{"compound": "FeTi3TaO10", "space_group": "C2/m, #12", "method": "r2SCAN+U", "largest site-resolved magnetic moment [μB]": 3.87, "saturation magnetic polarisation J_s [T]": 0.00, "min(E_non-FM) − E_FM [meV per magnetic atom]": -116}
{"compound": "Mg2FeTi3N6", "space_group": "C2/m, #12", "method": "r2SCAN meta-GGA", "largest site-resolved magnetic moment [μB]": 3.56, "saturation magnetic polarisation J_s [T]": 0.00, "abs((N_↑ − N_↓)/(N_↑ + N_↓)) at E_F [%]": 0.00, "min(E_non-FM) − E_FM [meV per magnetic atom]": -10}